First-principles data

| formula | symmetry | method | remark | Nb3WO8–Ta3WO8 mixing energy (C2/m endmembers as reference) [meV atom⁻¹] |
|---|---|---|---|---|
| NbO8Ta2W | P-1 | DFT-r2SCAN | doubtful: the cell and its end members may not have kept one structure | -7.676 |